Simulation summary

According to ωB97M-V//ωB97X-D3(BJ), the gas-phase dissociation SnF4(PH3)⁻ (in loosely held pieces) → SnF3(PH3)⁻ (as loosely held pieces) + F (remark: not checked against measurements) has a dissociation energy D_0 of 2.80 eV.

At the rev-vdW-DF2//r²SCAN+rVV10 level, the reaction O-[C4H12NSi]* + Ru(EtCp)2 → O-Ru(EtCp)* + [C4H12NSi]EtCp (Ru(EtCp)2 = bis(ethylcyclopentadienyl)ruthenium) at a full inhibitor layer of bis(dimethylamino)dimethylsilane (bound by SiMe2(NMe2)2 + H* → SiC4H12N* + C2H7N; 2.0 per nm²), less one molecule per cell, on β-Si3N4(0001) surface terminated with 6.0 OH nm⁻² and 6.0 NH nm⁻² (1.50 nm² supercell) (remark: not checked against measurements; from a constrained structure, not a true saddle; the slab has a lower form) shows a transition-state level, with the zero of energy at the separated reactants of 5.04 eV and an activation energy from the adsorbed state of 6.10 eV.

At the rev-vdW-DF2 level, the CHOH/W(110) adsorption system (remark: some starts fell apart, so it may be short-lived) shows a q_Bader(ads) of -0.83 e, a Δφ on adsorption at 1.14 nm² per adsorbate of -0.25 eV and a largest harmonic frequency of the adsorbed species of 3508 cm^-1.

At the r²SCAN-D4/SMD//B3LYP-D4 level, Si-O bond breaking by HCl(aq) in SiO2 modeled as a SiF3-OSi(OH)3 cluster (associative mechanism, 3 additional explicit waters, preformed etchant complex at 1 mol/L) (remark: this method missed its lab check; in ωB97M-V/SMD it lies below a neighboring minimum, so is no barrier from that side) shows a Gibbs free energy change from the isolated reactants to the second transition state (hydrogen transfer) at 25 °C of 50.9 kJ/mol.

According to r2SCAN, Al-adsorbed bcc Mo(100), 1 Al atom per simulation cell (A = 159 Å² per surface cell) (remark: the bare face reconstructs in this cell) has a mean length of the Mo–Al bonds joining the added atoms to the substrate of 2.70 angstrom.

According to RPBE//rev-vdW-DF2, ring cleavage of surface-bound cyclo[C(CH3)(O)CHCHCHCH] to give the open-chain species CH3C(O)CHCHCHCH* on Ru(0001) (remark: not checked against measurements) has a reaction energy for separately adsorbed reactants and products of -0.33 eV.

At the r2SCAN level, an O atom (bonded to 2 Ga and 1 Zn; 2.82 Å from the defect) at interstitial H (charge -1; as a hydroxyl; nearest metals In at 2.4 Å, Zn at 2.5 Å, Ga at 2.6 Å, Zn at 2.9 Å and In at 3.0 Å) in amorphous InGaZnO4 (remark: not checked against measurements; a learned potential made the glass; the structure isn't a minimum in HSE06; it may ionize in a larger cell; metals trap two of the electrons, and in HSE06 such forms are almost never as stable as charge +1; without the cell's charged background, about 0.2 eV higher per unit of positive charge; with the core hole its sign may differ) shows an initial-state contribution to the O 1s binding energy shift from the average over O atoms in the defect-free film of 0.19 eV and an initial-state oxygen 1s core-electron binding energy minus that of the same atom without the defect of -0.28 eV.

According to CCSD(T)//ωB97X-D3(BJ), the gas-phase dissociation NS → N + S (remark: not checked against measurements) has a 0 K bond dissociation energy of 4.71 eV.

According to HSE06, O vacancy in amorphous In–Ga–Zn–O with a cation ratio In:Ga:Zn of 1:1:2 (independent structural model 4 with 162 atoms) (remark: a learned potential made the glass; not checked against measurements; corrected for the glass's own relaxation) has a long-range diffusion barrier relative to the most stable site, q = +2 of 1.08 eV.

According to HSE06, amorphous indium gallium oxide (In:Ga = 2:1 in atomic ratio) with interstitial oxygen (site that forms a peroxide in charge state 0, with one O bonded to In at 2.26 and 2.35 Å and the other to Ga at 1.93 Å and In at 2.21 and 2.40 Å) (remark: a learned potential made the glass; not checked against measurements, and a related check on crystals missed; a single hole may be bound too weakly; one site in one model; includes a lasting rearrangement of the glass) has an effective correlation energy U of -0.28 eV.

According to r2SCAN, an O atom (bonded to 4 In; 3.09 Å from the defect) at an O vacancy (charge 0; the missing O was bonded to 3 In; nearest metals In at 1.7 Å, In at 2.0 Å, In at 2.6 Å, In at 3.8 Å and In at 3.8 Å) in In2O3 (amorphous) (remark: such values missed their lab check; a learned potential made the glass; it may ionize in a larger cell) has a ¹⁷O quadrupolar coupling constant C_Q of 2.44 MHz and an EFG tensor asymmetry of 0.45.

According to r²SCAN+rVV10, Me2AlCl on bare Re(0001) (molecular adsorbate, areal density 0.95 nm⁻²) (remark: this method missed its lab check; at best metastable, as a reacted form is lower in r2SCAN+rVV10) has a binding energy relative to ½ (Me2AlCl)2 in the gas phase (negative = more stable than the free molecule) of -1.52 eV.